DFT results

| Formula | Symmetry | Method | Bulk modulus B0 [GPa] |
|---|---|---|---|
| Co5FeMn2 | C2/m | PET-OMat-S (machine-learned potential) | 162 |